r2SCAN predicts that LaGa3 [Pm-3m] has a mean Fermi velocity ⟨v_F⟩ of 6.373 10⁵ m/s, a modulus of rigidity (Hill average) of 36.41 GPa, a VRH-averaged elastic modulus E of 91.29 GPa, a c11 of 110.5 GPa, a c12 of 37.46 GPa and a c44 of 36.34 GPa.
revTPSS predicts that Fe2PBr [R-3m] (at 9 GPa) has a mean Fermi velocity ⟨v_F⟩ of 2.101 10⁵ m/s and a max. atomic spin moment m_s of 0.984 μ_B.
PBE predicts that RuSi [Fm-3m] has a mean Fermi velocity ⟨v_F⟩ of 3.661 10⁵ m/s.
rSCAN gives AuAg3 [Cmmm] (+3% [001] uniaxial strain, lateral dimensions fixed) (remark: doubtful) a mean Fermi velocity ⟨v_F⟩ of 11.67 10⁵ m/s.
PBEsol gives CuNi3 [Pm-3m] a mean Fermi velocity ⟨v_F⟩ of 2.673 10⁵ m/s, a modulus of rigidity (Hill average) of 91.22 GPa, a VRH-averaged elastic modulus E of 239.2 GPa, a c11 of 280.4 GPa, a c12 of 176.3 GPa and a c44 of 132.8 GPa.
PBEsol+U predicts that PdCoOS [R3m] has a mean Fermi velocity ⟨v_F⟩ of 4.434 10⁵ m/s.
r2SCAN predicts that AsAlNSb [P3m1] (at the lattice parameters of InAlNSb) (remark: doubtful) has a mean Fermi velocity ⟨v_F⟩ of 7.463 10⁵ m/s.
LDA predicts that NiCu [Pm-3m] has a mean Fermi velocity ⟨v_F⟩ of 2.065 10⁵ m/s and a max. atomic spin moment m_s of 0.000 μ_B.
LDA gives PbSnCTe [R3m] a mean Fermi velocity ⟨v_F⟩ of 4.037 10⁵ m/s.
PBEsol gives Pd2AgLi [Fm-3m] a mean Fermi velocity ⟨v_F⟩ of 3.308 10⁵ m/s.
LDA gives AgCuAl [P3m1] a mean Fermi velocity ⟨v_F⟩ of 9.362 10⁵ m/s.
PBE gives InBi [R-3m] (remark: doubtful) a mean Fermi velocity ⟨v_F⟩ of 11.65 10⁵ m/s.
PBE+D3(BJ) predicts that ZrSSe [R3m] has a mean Fermi velocity ⟨v_F⟩ of 1.795 10⁵ m/s.
PBEsol predicts that TiAl2 [Fm-3m] has a mean Fermi velocity ⟨v_F⟩ of 4.129 10⁵ m/s.
r2SCAN gives NiAs-type MoN [P63/mmc] (remark: doubtful) a mean Fermi velocity ⟨v_F⟩ of 3.433 10⁵ m/s.
PBE gives TlSe [P6_3/mmc] (starting model isostructural with NiAs) (remark: doubtful) a mean Fermi velocity ⟨v_F⟩ of 6.831 10⁵ m/s.
PBEsol+D3 gives TlBi [R-3m] (remark: doubtful) a mean Fermi velocity ⟨v_F⟩ of 10.26 10⁵ m/s.
r2SCAN gives L12 Zr3Al (remark: doubtful) a mean Fermi velocity ⟨v_F⟩ of 3.250 10⁵ m/s.
PBEsol gives AuIn [P3m1] (remark: doubtful) a mean Fermi velocity ⟨v_F⟩ of 8.486 10⁵ m/s.
LAK predicts that IrCu2 [P-3m1] (remark: doubtful) has a mean Fermi velocity ⟨v_F⟩ of 4.273 10⁵ m/s.
PBE gives LiIr [P-6m2] (remark: doubtful) a mean Fermi velocity ⟨v_F⟩ of 4.831 10⁵ m/s.
PW91+SOC predicts that WC-type VN [P-6m2] has a mean Fermi velocity ⟨v_F⟩ of 2.389 10⁵ m/s.
revPBE predicts that TlPb2 [P6/mmm] (remark: doubtful) has a mean Fermi velocity ⟨v_F⟩ of 9.227 10⁵ m/s.
rev-vdW-DF2 gives TaN [P6_3/mmc] (remark: doubtful) a mean Fermi velocity ⟨v_F⟩ of 4.109 10⁵ m/s.